Calculated properties

r²SCAN+U gives Fe2Al2Sb2O9 (Pbam) an enthalpy of formation of -2.19 eV/atom.
HSE06 predicts that NaLiCu2H4 (I-42m) has an enthalpy of formation of -0.10 eV/atom.
r2SCAN gives DyPaNi2B8 (I4/mmm) an enthalpy of formation of -0.64 eV/atom.
r2SCAN gives CaBeAlSiAs (#156) an enthalpy of formation of -0.51 eV/atom.
vdW-DF-cx predicts that tin molybdenum sulfide (Sn2MoS2) (#187) has an enthalpy of formation of -0.50 eV/atom.
HSE06 predicts that sodium copper titanium selenide (NaCu3TiSe4) (#113) has an enthalpy of formation of -0.82 eV/atom.
r2SCAN gives intermetallic Na2Sr5LaPt2 (#5) (non-spin-polarized) an enthalpy of formation of -0.38 eV/atom.
r2SCAN predicts that scandium silicide (ScSi) (#141) has an enthalpy of formation of -0.84 eV/atom.
r2SCAN predicts that zinc cobalt sulfide (ZnCoS2) (#115) has an enthalpy of formation of -0.74 eV/atom.
r2SCAN gives Sr2Pt2Au (Immm) an enthalpy of formation of -0.89 eV/atom.
r2SCAN gives intermetallic Li4PdAu3 (#229) an enthalpy of formation of -0.51 eV/atom.
r²SCAN+rVV10 predicts that GeNb2Te4 (#14) has an enthalpy of formation of -0.55 eV/atom.
rev-vdW-DF2 gives In4Ta4MoSe10 (Amm2) an enthalpy of formation of -0.65 eV/atom.
r2SCAN predicts that AgGe2SbTe4 (#166) has an enthalpy of formation of -0.04 eV/atom.
r2SCAN predicts that barium scandium oxide (Ba2Sc2O5) (#55) has an enthalpy of formation of -3.42 eV/atom.
r²SCAN+rVV10 gives BiCuO2 (P21/m) an enthalpy of formation of -1.00 eV/atom.
r2SCAN predicts that Ba3Al2O5Te (#198) has an enthalpy of formation of -2.93 eV/atom.
r²SCAN+rVV10 gives barium zinc tin sulfide (BaZnSnS4) (#40) an enthalpy of formation of -1.24 eV/atom.
r2SCAN predicts that titanium oxide (Ti5O) (#71) has an enthalpy of formation of -0.94 eV/atom.
r2SCAN predicts that intermetallic Ba4Pt11In (#166) has an enthalpy of formation of -0.73 eV/atom.
r²SCAN+rVV10 gives Ga2SbP (#122) an enthalpy of formation of -0.33 eV/atom.
r²SCAN+rVV10 gives BaLaThCu2AuBi4 (#9) an enthalpy of formation of -0.71 eV/atom.
r2SCAN gives titanium aluminum boride (Ti4Al7B24) (#183) an enthalpy of formation of -0.37 eV/atom.
r²SCAN+rVV10 gives intermetallic LiCoGa2 (#225) an enthalpy of formation of -0.23 eV/atom.